Formula	Symmetry	Functional	Polarization anisotropy of the absorption onset [eV]	ε∞ (IPA)	Maximum theoretical power conversion efficiency (PCE) of a solar absorber layer 500 nm thick [%]	α(589 nm) [per μm]
Zn2GaO2N	Cmc21, #36	r²SCAN with independent particles and HSE06's gap	0.09	4.17	8.3	0.00
Al4C2SeS	I-4, #82	r²SCAN with independent particles and HSE06's gap	0.14	6.14	1.3	0.00
Sb2AsS2	C2/m, #12	r²SCAN with independent particles and HSE06's gap	0.76	17.28	7.1	20.32
Ag2SiS3	P21/c	r²SCAN+rVV10 with independent particles and HSE06's gap	0.18	5.87	4.8	0.00